Calculated properties

surface reaction CH3CH2OH* → CH3CH2O* + H* over Rh(111) in the presence of 1.9 adsorbed acac groups per nm², 1.57 nm² cell, acac: acetylacetonate
functional: harmonic transition-state theory on optB88-vdW//rev-vdW-DF2
remark: the same calculation in rev-vdW-DF2 missed its lab check on clean surfaces' barriers; the barrier may be too high, as the path starts above the reactants' lowest state
log10(k_1/s⁻¹), forward step, T = 200 °C: 4.3
log10(k_1/s⁻¹), forward step, T = 300 °C: 5.8
log10(k_1/s⁻¹), forward step, T = 400 °C: 6.9
log10 of the reverse rate constant in s⁻¹ at 300 °C, per site at unit coverages: 6.3

reaction Ru(cymene)(chd)* → Ru(cyclo[C(C(CH3)2)CHCHC(CH3)CHCH])(chd)* + H* on Ru(0001) precovered with 5.0 O per nm², 1.59 nm² cell, chd: 1,3-cyclohexadiene, cymene: p-cymene
functional: harmonic transition-state theory on RPBE//rev-vdW-DF2
remark: may be too fast, as any rise to the separated fragments isn't counted; the reactant is unbound in this method, so this means little
log10(k_1/s⁻¹), forward step, T = 200 °C: -3.9
log10(k_1/s⁻¹), forward step, T = 300 °C: -1.0
log10(k_1/s⁻¹), forward step, T = 400 °C: 1.0

reaction Ir(EtCp)* + H* → Ir* + EtCpH* on Ir(100), EtCpH: 1-ethylcyclopentadiene
functional: harmonic transition-state theory on rev-vdW-DF2
remark: this method missed its lab check on barriers; only an estimate, as no saddle converged
log10 of the forward rate coefficient in s⁻¹ per surface site at 200 °C, for unit coverages of the reactants: -19.0
log10 of the forward rate coefficient in s⁻¹ per surface site at 300 °C, for unit coverages of the reactants: -13.3
log10 of the forward rate coefficient in s⁻¹ per surface site at 400 °C, for unit coverages of the reactants: -9.2
log10 of the reverse rate constant in s⁻¹ at 300 °C, per site at unit coverages: -5.5

reaction Mo((CH3)3CN)2(N(CH3)2)2* → Mo((CH3)3CN)2(N(CH3)2)* + N(CH3)2* on Mo(321) precovered with 5.4 CO per nm², 1.67 nm² cell
functional: harmonic transition-state theory on rev-vdW-DF2
remark: this method missed its lab check on clean surfaces' barriers; the barrier may be far too high, as the path may not begin at the reactant's lowest pose; may be too fast, as any rise to the separated fragments isn't counted
log10(k_1/s⁻¹), forward step, T = 200 °C: 6.0
log10(k_1/s⁻¹), forward step, T = 300 °C: 7.0
log10(k_1/s⁻¹), forward step, T = 400 °C: 7.6
log10 of the reactive sticking coefficient at 300 °C, neglecting site blocking by the layer: 0.0

the reaction Co(Me-amd)2* → Co(CH3NC(CH3)NCH2)(Me-amd)* + H* on Co/Si-terminated CoSi(100) precovered with 3.8 I per nm², 1.56 nm² cell, Me-amd: N,N'-dimethylacetamidinate
functional: harmonic transition-state theory on RPBE//rev-vdW-DF2
remark: the barrier may be far too high, as the path may not begin at the reactant's lowest pose; the search may have missed a lower arrangement of the layer; may be too fast, as any rise to the separated fragments isn't counted
log10(k_1/s⁻¹), forward step, T = 200 °C: -7.8
log10(k_1/s⁻¹), forward step, T = 300 °C: -4.0
log10(k_1/s⁻¹), forward step, T = 400 °C: -1.4

the reaction MoO2Cl2* → MoOCl2* + O* on Si-terminated tetragonal MoSi2(112) precovered with 4.8 Cl per nm², 1.24 nm² cell
functional: harmonic transition-state theory on optB88-vdW//rev-vdW-DF2
remark: the same calculation in rev-vdW-DF2 missed its lab check on clean surfaces' barriers; the surface itself rearranges; the layer rearranges into a higher form than its reference, and a lower one may exist; the saddle has no imaginary mode on a rigid slab; may be too fast, as any rise to the separated fragments isn't counted
log10(k_1/s⁻¹), forward step, T = 200 °C: 9.1
log10(k_1/s⁻¹), forward step, T = 300 °C: 9.8
log10(k_1/s⁻¹), forward step, T = 400 °C: 10.2

Al–Me-amd bond scission in Al(Me-amd)(CH3)2* to Al(CH3)2* + Me-amd* on the Al/Ru-terminated RuAl(110) slab, Me-amd: N,N'-dimethylacetamidinate
functional: harmonic transition-state theory on optB88-vdW//rev-vdW-DF2
remark: the same calculation in rev-vdW-DF2 missed its lab check on barriers; further bonds break past the saddle
log10(k_1/s⁻¹), forward step, T = 200 °C: 11.6
log10(k_1/s⁻¹), forward step, T = 300 °C: 11.9
log10(k_1/s⁻¹), forward step, T = 400 °C: 12.0
log10 of the reverse rate constant in s⁻¹ at 300 °C, per site at unit coverages: 9.3
reactive sticking coefficient at 300 °C (log10): 0.0

reaction Ta((CH3)3CN)(N(CH3)2)2(NH2)* → Ta((CH3)3CN)(N(CH3)2)(NH2)* + N(CH3)2* on N-terminated ε-TaN(10-11)
functional: harmonic transition-state theory on r²SCAN+rVV10//rev-vdW-DF2
remark: the same calculation in rev-vdW-DF2 missed its lab check on barriers
log10(k_1/s⁻¹), forward step, T = 200 °C: 9.6
log10(k_1/s⁻¹), forward step, T = 300 °C: 10.4
log10(k_1/s⁻¹), forward step, T = 400 °C: 10.9
log10 of the reverse rate constant in s⁻¹ at 300 °C, per site at unit coverages: -0.3

surface reaction CoH(PF3)4_ads → CoH(PF3)3_ads + PF3_ads at the Co/Si-terminated (110) surface of CoSi2
functional: harmonic transition-state theory on rev-vdW-DF2
remark: this method missed its lab check on barriers
log10(k_1/s⁻¹), forward step, T = 200 °C: -1.0
log10(k_1/s⁻¹), forward step, T = 300 °C: 1.7
log10(k_1/s⁻¹), forward step, T = 400 °C: 3.5
log10 of the reverse rate constant in s⁻¹ at 300 °C, per site at unit coverages: -17.9
reactive sticking coefficient at 300 °C (log10): -11.6

the reaction SiH3OCH(CH3)2* → CH3CH(CH3)O* + SiH3* on Si/Ti-terminated C54-TiSi2(131) (axes a < b < c)
functional: harmonic transition-state theory on rev-vdW-DF2
remark: this method missed its lab check on barriers; no saddle, as the path falls straight to the products
log10(k_1/s⁻¹), forward step, T = 200 °C: 12.9
log10(k_1/s⁻¹), forward step, T = 300 °C: 12.9
log10(k_1/s⁻¹), forward step, T = 400 °C: 12.9
log10 of the reverse rate constant in s⁻¹ at 300 °C, per site at unit coverages: 5.4
reactive sticking coefficient at 300 °C (log10): 0.0

reaction Ni(tmeda)Cl2* → Ni(CH3N(CH2)CH2CH2N(CH3)CH3)Cl2* + H* on Al/Ni-terminated NiAl(110) precovered with 21.9 Ni per nm², 1.64 nm² cell, tmeda: tetramethylethylenediamine
functional: harmonic transition-state theory on rev-vdW-DF2
remark: this method missed its lab check on clean surfaces' barriers; the program warned about an electronic state; an adsorbed state may be short-lived; may be too fast, as any rise to the separated fragments isn't counted
log10(k_1/s⁻¹), forward step, T = 200 °C: 6.6
log10(k_1/s⁻¹), forward step, T = 300 °C: 7.7
log10(k_1/s⁻¹), forward step, T = 400 °C: 8.4

decomposition of surface-bound SiI3CH3 to surface-bound CH3 and SiI3 on silicon-terminated Mo5Si3(110)
functional: harmonic transition-state theory on r²SCAN+rVV10//rev-vdW-DF2
remark: the same calculation in rev-vdW-DF2 missed its lab check on barriers; only an estimate, as no saddle converged
log10(k_1/s⁻¹), forward step, T = 200 °C: 5.3
log10(k_1/s⁻¹), forward step, T = 300 °C: 6.5
log10(k_1/s⁻¹), forward step, T = 400 °C: 7.4
log10 of the reverse rate constant in s⁻¹ at 300 °C, per site at unit coverages: -0.9
reactive sticking coefficient at 300 °C (log10): -3.7

adsorbed CF2C(O)CC(CF2)O → adsorbed CF2C(O)CC(CF)O + adsorbed F on η2-CuAl(001) with Al/Cu termination, lattice axes labelled so that b < c < a
functional: harmonic transition-state theory on r²SCAN+rVV10//rev-vdW-DF2
remark: the same calculation in rev-vdW-DF2 missed its lab check on barriers; the saddle has no imaginary mode on a rigid slab
log10(k_1/s⁻¹), forward step, T = 200 °C: 9.0
log10(k_1/s⁻¹), forward step, T = 300 °C: 9.5
log10(k_1/s⁻¹), forward step, T = 400 °C: 9.9
log10 of the reverse rate constant in s⁻¹ at 300 °C, per site at unit coverages: -4.4

the reaction AlH3(N(CH3)3)* → AlH3* + N(CH3)3* on Al-terminated θ-CuAl2(001) precovered with 1.1 iPr-amd per nm², 1.83 nm² cell, iPr-amd: N,N'-diisopropylacetamidinate
functional: harmonic transition-state theory on r²SCAN+rVV10//rev-vdW-DF2
remark: the same calculation in rev-vdW-DF2 missed its lab check on clean surfaces' barriers; may be too fast, as any rise to the separated fragments isn't counted
log10(k_1/s⁻¹), forward step, T = 200 °C: 5.5
log10(k_1/s⁻¹), forward step, T = 300 °C: 6.9
log10(k_1/s⁻¹), forward step, T = 400 °C: 7.9
log10 of the reactive sticking coefficient at 300 °C, neglecting site blocking by the layer: 0.0

the reaction SiH3CH3* → SiH2CH3* + H* on Ru/Si-terminated CsCl-type RuSi(110) precovered with 8.2 CH3 per nm², 0.97 nm² cell
functional: harmonic transition-state theory on optB88-vdW//rev-vdW-DF2
remark: the same calculation in rev-vdW-DF2 missed its lab check on clean surfaces' barriers; the surface itself rearranges; the layer rearranges into a higher form than its reference, and a lower one may exist
log10(k_1/s⁻¹), forward step, T = 200 °C: 10.3
log10(k_1/s⁻¹), forward step, T = 300 °C: 10.8
log10(k_1/s⁻¹), forward step, T = 400 °C: 11.2
log10 of the reverse rate constant in s⁻¹ at 300 °C, per site at unit coverages: 8.5
log10 of the reactive sticking coefficient at 300 °C, neglecting site blocking by the layer: -4.5